Benchmark for Na2CrO4·4H2O (P21/c)

Density
- calculated, r²SCAN: 1.96 g/cm³
- experiment: 1.9 g/cm³ (monoclinic)